* FeNi3Zn3O8 (space group R-3m): DFT-r2SCAN net magnetic moment μ 0.13 Bohr magnetons per atom
* V2Cu3AgF12 (space group Cmmm): DFT-r2SCAN net magnetic moment μ 0.18 Bohr magnetons per atom
* NiKNaF4 (space group I4mm), (001) in-plane biaxial strain of -2.4%: LDA+U net magnetic moment μ 0.29 Bohr magnetons per atom
* FeNbO2Se2 (space group P2/m), spins ferromagnetic: DFT-PBEsol net magnetic moment μ 0.55 Bohr magnetons per atom